Co₄AlTi₃ [Im3̄m] by DFT-PBEsol -> bulk modulus 185 GPa
Mg₅STe₄ [Imm2] by PET-OMAD-S (machine-learned potential) (remark: without LO-TO splitting) -> highest zone-center phonon 324 cm⁻¹
Ta₃TiC₂ [P3m1] by DFT-PBEsol -> density of states within about 0.2 eV of the Fermi level 0.595 states/eV per atom, Drude plasma energy (mean over directions) 3.241 eV, Drude plasma energy (in the basal plane) 3.243 eV, Drude plasma energy (along c) 3.236 eV, resistivity times mean free path, ρλ (mean over directions) 13.72 10⁻¹⁶ Ω m², resistivity times mean free path, ρλ (in the basal plane) 14.03 10⁻¹⁶ Ω m²
Sc5Ga3N8 [Immm] by PET-OMAD-S (machine-learned potential) -> bulk modulus 207 GPa
MoTiSe₃Te [P3m1] by rev-vdW-DF2 (remark: without LO-TO splitting) -> highest zone-center phonon 308 cm⁻¹
InAgGeTe₂S₂ [C2] by DFT-PBEsol -> longitudinal speed of sound in a polycrystal 3.063 km/s, transverse speed of sound in a polycrystal 1.672 km/s, elastic Debye temperature 182.9 K
Hf₆O [P3̄1m] by DFT-HSE06 (remark: without LO-TO splitting) -> highest zone-center phonon 426 cm⁻¹
HfIrGa5 [P4/mmm] by PET-OMat-S (machine-learned potential) -> bulk modulus 114 GPa